Task: estimate the r2SCAN result for orthorhombic strontium magnesium cadmium oxide SrMgCd₂O₄ (space group Pmn2₁).
Answer: calculated energy gap 1.84 eV

Q: What does r2SCAN give for orthorhombic cesium arsenide Cs₃As₇ (space group Cmc2₁)?
A: The calculated energy gap is 1.76 eV.

Task: estimate the r2SCAN result for orthorhombic lanthanum aluminum nitride LaAlN₂ (space group Pna2₁).
Answer: calculated energy gap 2.26 eV

Q: What does HSE06 give for rhombohedral neptunium niobium oxide NpNbO₆ (space group R3̄)?
A: The calculated energy gap is 2.50 eV.

Q: What does HSE06 give for rhombohedral calcium gadolinium thorium arsenide CaGd₂ThAs₄ (space group R3̄m)?
A: The calculated energy gap is 0.35 eV.

Task: estimate the r2SCAN result for orthorhombic RhGeTe (space group Pbca).
Answer: calculated energy gap 0.37 eV

Task: estimate the r2SCAN+rVV10 result for thortveitite-type scandium pyrogermanate (space group C2/m).
Answer: calculated energy gap 5.11 eV

Q: What does HSE06 give for tetragonal SrCuBS₄ (space group I4/mcm)?
A: The calculated energy gap is 0.96 eV.

Q: What does HSE06 give for trigonal barium iridium phosphide BaIr₂P₂ (space group P3₂21)?
A: The calculated energy gap is 0.47 eV.

Task: estimate the HSE06 result for orthorhombic copper cadmium platinum oxide CuCdPt₂O₆ (space group Cmmm).
Answer: calculated energy gap 1.89 eV

Task: estimate the HSE06 result for BiAsTe3 (space group R3m).
Answer: calculated energy gap 0.72 eV

Q: What does HSE06 give for tetragonal beryllium hafnium oxide Be₃Hf₂O₇ (space group P4̄2₁m)?
A: The calculated energy gap is 5.60 eV.

Task: estimate the HSE06 result for Zn2AuInTe4 (space group I-42m).
Answer: calculated energy gap 1.01 eV

Q: What does HSE06 give for trigonal indium zirconium selenide InZrSe₃ (space group P3̄m1)?
A: The calculated energy gap is 1.02 eV.

Q: What does HSE06 give for BaCrTeO6 (space group C2)?
A: The calculated energy gap is 2.89 eV.

Task: estimate the r2SCAN result for orthorhombic lanthanum lead oxide LaPb₃O (space group Cmcm).
Answer: calculated energy gap 0.00 eV

Task: estimate the HSE06 result for rhombohedral ordered GaGe₀.₇₅Si₀.₂₅Se (space group R3̄m).
Answer: calculated energy gap 1.20 eV

Task: estimate the HSE06 result for orthorhombic PbSn₂PoTe₂ (space group Pnma).
Answer: calculated energy gap 0.49 eV

Q: What does HSE06 give for gallium β-alumina (GaAl₁₁O₁₇)?
A: The calculated energy gap is 5.62 eV.

Q: What does HSE06 give for trigonal SrSiTeO₆ (space group P312)?
A: The calculated energy gap is 5.50 eV.

Q: What does HSE06 give for rhombohedral B₂₂P₄S₃ (space group R3̄m)?
A: The calculated energy gap is 2.98 eV.

Q: What does HSE06 give for tetragonal lithium holmium sulfide LiHoS₂ (space group P4̄2₁m) (remark: 4f levels left out)?
A: The calculated energy gap is 3.19 eV.

Task: estimate the r2SCAN result for CaMoO3 (space group Pnma).
Answer: calculated energy gap 0.00 eV

When Ag2GeO3 (phase not stated) is measured, the band gap is 1.8 eV.
Q: What does HSE06 give for tetragonal silver metagermanate (Ag₂GeO₃) (space group P4₂/n)?
A: The calculated energy gap is 1.27 eV.